Formula, Space group, Functional, Result
Ba2Cd(CN)6, C2, DFT (r2SCAN), mass density 2.79 g/cm^3; energy relative to competing phases 368 meV/atom; cohesive energy of the solid 5.44 eV atom⁻¹
CoPtO3, No. 65, r2SCAN+U, cell volume per atom 11.0 Å³/atom